| Crystal | Symmetry | Case | Functional | Result |
|---|---|---|---|---|
| Mg₃Pd₄Sb | R3̄m, no. 166 | - | BEEF-vdW | density of states within about 0.4 eV of the Fermi level 0.306 states/eV per atom |
| TaMnB₄ | P6/mmm, no. 191 | point defect Cu_Mn, sublattice concentration 1/8 | HSE06 | density of states within about 0.4 eV of the Fermi level 0.201 states/eV per atom; spin polarisation near the Fermi level -1.06 %; net spin moment of the cell 3.624 μB; largest spin moment on one atom 3.175 μB |
| SrFeB | P4/nmm, no. 129 | point defect Ca_Sr, sublattice concentration 1/8 | HISS | density of states within about 0.4 eV of the Fermi level 0.405 states/eV per atom; spin polarisation near the Fermi level 7.17 %; net spin moment of the cell 12.78 μB; largest spin moment on one atom 1.802 μB |
| Sr8Mg | I4/mmm | - | r2SCAN | density of states within about 0.4 eV of the Fermi level 1.179 states/eV per atom |
| TiNb₂ | I4/mmm, no. 139 | point defect Hf_Ti, sublattice concentration 1/9 | HSE06 | density of states within about 0.4 eV of the Fermi level 1.227 states/eV per atom |
| NbZn2Ga | P4/mmm | Ge substituting for Ga, 1 in 8 | PBEsol | density of states within about 0.4 eV of the Fermi level 0.239 states/eV per atom |
| Ti₃Nb₂W₂N₇ | P3m1, no. 156 | point defect Pb_W (site 2 of 2), 25% Pb doping | r2SCAN+SOC | density of states within about 0.4 eV of the Fermi level 0.374 states/eV per atom |
| Hf₄NO | P1̄, no. 2 | point defect Bᵢ×, calculated in a cell of 36 atoms | PBEsol | density of states within about 0.4 eV of the Fermi level 0.449 states/eV per atom |
| Y₃GeC(100) surface | Cmcm, no. 63 | film 7.4 angstroms in thickness | PBEsol | density of states within about 0.4 eV of the Fermi level 0.616 states/eV per atom |
| ordered Hf₀.₅Ti₀.₅Al | P4/mmm, no. 123 | - | vdW-DF-cx | density of states within about 0.4 eV of the Fermi level 0.805 states/eV per atom |
| Sc₁₂TiIn₃ | P4/mmm, no. 123 | point defect Oᵢ×, calculated in a cell of 32 atoms | LDA | density of states within about 0.4 eV of the Fermi level 1.364 states/eV per atom |
| Y₃IrAl₃SnGe | P3, no. 143 | - | r2SCAN+D3(BJ) | density of states within about 0.4 eV of the Fermi level 0.274 states/eV per atom |